Calculated properties

a parallel-plate capacitor of wurtzite-type Al$_{0.67}$Sc$_{0.33}$N(0001) with both Pt(111) plates grounded (8 cation planes thick, ordered alloy with zigzag chains of the rarer cation, fcc Pt strained to fit the film, single domain, with 1 N added for each outermost cation at its top interface, polarized away from the top interface, at the interface that the polarization points away from) was studied in r2SCAN+rVV10 (remark: not checked against measurements; an interface reacted), where its areal density of N(film)–Pt(electrode) contacts equals 10.9 per nm², its length of the shortest contact between nitrogen in the film and platinum in the electrode equals 1.93 angstrom and its avg. contact length, film N to electrode Pt equals 2.00 angstrom.